Calculated properties

Task: estimate the one-shot HSE06 on r2SCAN+rVV10 orbitals and geometries result for a substrate-free ultrathin film of anatase-type TiO2 (parent space group I41/amd, (100) orientation, 8 cation layers) (2×1 lateral supercell (A = 72 Å²), top and bottom surfaces each carrying 4 H2O) (remark: not checked against measurements; these methods wrongly put other TiO2 phases below rutile).
Answer: energy relative to the bulk rutile (P42/mnm) phase and free H2O at 0 K -103.4 meV per cation and energy of the crystal that it was cut from relative to the bulk rutile (P42/mnm) phase -90.5 meV per cation

Q: What does LDA on r2SCAN+rVV10 geometries give for a free-standing (110) film of 4 cation layers cut from rutile (P42/mnm) GeO2 (2×1 cell, with 2 H2O taken up on each face per 36 Å² cell) (remark: not checked against measurements)?
A: The energy relative to the bulk rutile (P42/mnm) phase and free H2O at 0 K is -118.0 meV per cation.